| Formula | Symmetry | System | Method | Remark | Result |
|---|---|---|---|---|---|
| Ru(CH3NC(CH3)NCH2)(Me-amd)(CO)2 adsorbed on Al/Ru-terminated RuAl(110) | - | Me-amd: N,N'-dimethylacetamidinate | RPBE//rev-vdW-DF2 | the same calculation in rev-vdW-DF2 missed its lab check | ΔE_form, energy zero set by solid Ru and CH4, NH3, H2O and H2 gases 14.23 eV |
| hafnon (HfSiO4) | - | Fe at the Hf position (Fe_{Hf}), spin magnetic moments of 6 and 5 μB in charge states 0 and -1, respectively | DD-r2SCAN | the spin is unsure; such values missed their lab check | Eem for electron capture at q = 0 (vertical, if radiative) 5.65 eV; vertical photoionisation energy for hole release from charge state 0 2.94 eV |
| m-HfO2 | - | Ba at the Hf position complexed with C at the O position (Ba_{Hf}–C_{O}), charge +1, spin 1/2, on the O site with 3 Hf at a mean 2.08 Å, about C1 symmetry, nucleus: O with 1 C at 1.42 Å and 3 Hf at 2.21 to 2.35 Å, 1.42 Å from the atom with the most spin | r2SCAN on HSE06 geometries | this charge is never the stable one | CQ(¹⁷O) -7.52 MHz; N↑ − N↓ in the atom's Voronoi cell 0.085 electrons |
| Nb substituting for Cu in amorphous Cu50Ta50 | - | mean across local environments, one per site | r²SCAN | not checked against measurements; a learned potential made the glass; only 2 sites gave a value | substitutional defect formation energy (bulk Nb and bulk Cu reservoirs) 0.61 eV |
| ALD surface step Ti(CH3CH(CH3)O)* → Ti* + CH3CH(CH3)O* on the Si/Ti-terminated Ti5Si3(0001) slab | - | - | harmonic transition-state theory on RPBE//rev-vdW-DF2 | the program warned about an electronic state | log₁₀ of the forward rate constant kf (s⁻¹) at 200 °C 3.9; log₁₀ of the forward rate constant kf (s⁻¹) at 300 °C 5.4; log₁₀ of the forward rate constant kf (s⁻¹) at 400 °C 6.4; log₁₀(k_−1/s⁻¹), reverse step, per site with θ = 1 for each reacting adsorbate, T = 300 °C 4.3 |
| titanium nitride TiN | #225 | cleavage fracture on a (100) plane decorated with Pt_Ti substitutional defects, Pt at 2.79 atoms per nm² = 1 per 4 primitive cells of the plane, no net charge, fracture between atomic planes spaced 2.12 Å, Ti+N-terminated on both sides | r²SCAN | - | energy per unit area to pull the two half-crystals rigidly apart by 2.2 Å 2.628 J/m2; unrelaxed W_sep at large separation 2.966 J/m2 |
| bixbyite In2O3 | - | Re at the In position (Re_{In}), indium site having 6 oxygen neighbours, mean distance 2.18 Å, excess of spin-up over spin-down worth 2 μB at charge +2 and 3 μB at charge +1, charge +2 relaxed to a metastable form | HISS | the host also self-traps holes; such barriers missed their lab check, and real ones can be far lower | Marcus barrier height for hole trapping at the defect with charge +1 0.27 eV |
| cyclo[CCHCHCHCH](ads) → cyclo[CCCHCHCH](ads) + H(ads) over Al/Cu-terminated θ-CuAl2(101) | - | - | harmonic transition-state theory on optB88-vdW//rev-vdW-DF2 | the same calculation in rev-vdW-DF2 missed its lab check on barriers | log₁₀ of the forward rate constant kf (s⁻¹) at 200 °C -0.1; log₁₀ of the forward rate constant kf (s⁻¹) at 300 °C 2.2; log₁₀ of the forward rate constant kf (s⁻¹) at 400 °C 3.8; log₁₀(k_−1/s⁻¹), reverse step, per site with θ = 1 for each reacting adsorbate, T = 300 °C 3.9 |
| SiO2/Si(001) | - | O atom (bonded to 2 Si at 1.62 to 1.64 Å with an angle of 167°; 3.8 Å from the defect's centre; 1.1 Å into the amorphous SiO2 from the interface) at a Si dangling bond (backed by three Si, a model of the Pb1 centre) with added Br (charge 0; at the interface) in a stack | r2SCAN ΔSCF on HSE06 geometries | atoms' shifts narrowly missed their lab check; one small model of the interface | change in the same atom's O 1s binding energy on introducing the defect -0.14 eV |
| polar-oriented Al0.25Ga0.75N with Si3N4 overlayers | - | Si atom (bonded to 3 N at 1.73 to 1.78 Å and 1 Si at 2.44 Å; 1.4 Å from the defect's centre; 4.8 Å into the amorphous Si3N4 from the interface at the N face (000-1) of Al0.25Ga0.75N) at an N vacancy (charge +1; 5.3 Å into the amorphous Si3N4 from the interface at the N face (000-1) of Al0.25Ga0.75N) in a stack | r2SCAN ΔSCF on HSE06 geometries | atoms' shifts narrowly missed their lab check; one small model of the interface; includes a wider rearrangement of the stack; the frozen core made Si's shifts 12% too large in test molecules | core-level shift (CLS) of Si 2p from its mean binding energy inside the pristine (defect-free) amorphous Si3N4 -0.67 eV |
| gallium arsenide GaAs | - | Rh interstitial defect (Rh_{i}), lowest-energy configuration for each charge state | DD-r2SCAN | - | lowest eigenvalue of the elastic dipole tensor in charge state -1, with the Fermi level at the VBM (positive for lattice expansion) 5.0 eV; intermediate principal value of the elastic dipole tensor (positive = expansive) for charge state -1, Fermi level at the VBM 5.0 eV; P_max(q = -1, EF = E_VBM), largest eigenvalue of the elastic dipole tensor (positive = expansion) 5.6 eV |
| magnesium-doped AlSb (F-43m) with a dopant concentration of 5.4×10²⁰ atoms/cm³ (3.12% of the aluminum replaced) | - | periodic doping, neutral charge state, lattice vectors held at pristine r2SCAN+rVV10 values, SOC off | LAK on r2SCAN geometries | not checked against measurements | zone-folding-corrected Fermi velocity ratio vF(doped)/vF(undoped band) 0.96; spectral weight of the unfolded band at the Fermi surface 90 %; Mg-projected weight of the band at EF 0.7 %; percentage contribution of the replaced atom to the undoped band at the Fermi level 0.5 % |
| the reactant complex of the gas-phase protolysis RuOF4 + CH3OH → RuO(CH3O)F3 + HF | - | singlet | ωB97X-D3(BJ) | - | S_rel (298 K, 1 bar, separated reactants as zero) -145.5 J/(mol K); total Hirshfeld charge of the reactant 1 fragment -0.15 e |
| amorphous In-Ga-Zn-O (In:Ga:Zn = 3:1:1) | - | O atom (neighbours In at 2.20 Å (which has 6 O), In at 2.22 Å (6 O), In at 2.23 Å (5 O), In at 2.28 Å (5 O); 2.51 Å from the defect) at interstitial H (charge -1; as H on metal; nearest metals In at 1.9 Å, In at 1.9 Å, Ga at 3.2 Å, Ga at 3.3 Å and Ga at 3.3 Å) | r2SCAN ΔSCF | not checked against measurements; a learned potential made the glass; usually not the lowest form at this charge; without the cell's charged background, about 0.2 eV higher per unit of positive charge | ΔBE(O 1s) relative to the O mean in the defect-free film -0.44 eV |
| B–O bond scission by H3PO4(aq) in the B(OH)2-OSi(OH)3 cluster model of borosilicate glass | - | 1 M etchant, no further explicit water, associative path | DLPNO-CCSD(T)/CBS//B3LYP-D4 plus ωB97M-V/SMD solvation | this method missed its lab check | ΔG‡ at 25 °C (maximum rise in G from the reactants or any prior minimum) 58.9 kJ mol⁻¹; log₁₀(k_TST/s⁻¹) per bond (25 °C, [etchant] = 1 M) 2.5 |
| PtAl2 intermetallic | #225 | fluorite phase, (001)[110] shear deformation with the remaining strain components free to relax | r²SCAN | - | modulus of rigidity at low strain 50 GPa |